HSE06 hybrid DFT predicts that Pb2GeS4 (space group P2_1/c, monoclinic) has a computed band gap of 2.66 eV. Experimentally, it has a band gap of 2.29 eV (α, monoclinic).
HSE06 hybrid DFT gives LiCdO (space group P-3m1, trigonal) a computed band gap of 0.00 eV.
HSE06 hybrid DFT predicts that TlGaSn2Se6 (space group P1, triclinic) has a computed band gap of 2.46 eV. In the lab, TlGaSn2Se6 (trigonal, R3) shows a band gap of 1.86 eV.
HSE06 hybrid DFT gives CrIrSe4 (space group P2/m, monoclinic) a computed band gap of 0.00 eV.
HSE06 hybrid DFT gives Cd2BeO3 (space group Cmc21) a computed band gap of 2.19 eV.
HSE06 hybrid DFT gives Y2O2(CO3) (space group Cmcm) a computed band gap of 6.01 eV.
HSE06 hybrid DFT gives magnesium hexafluorogermanate (space group R-3, rhombohedral) a computed band gap of 8.73 eV.
HSE06 hybrid DFT predicts that NaBiTeO6 (space group P312, trigonal) has a computed band gap of 2.93 eV.